formula, system, theory, shortest Pt-Ru distance from the solute [Å], Bader charge of the Pt solute [e], Voronoi volume of the Pt solute [Å³]
hcp-Ru STGB (10-11)[1-210] with Pt solute, "lowest-energy site, one solute atom per 0.66 nm²", r²SCAN, 2.64, -0.58, 14.1